{"formula": "B₄N₃P", "sg": "No. 8", "xc": "vdW-DF-C09", "remark": "doubtful: it includes the strain energy of another functional's geometry", "formation energy from the elements [eV/atom]": -0.94}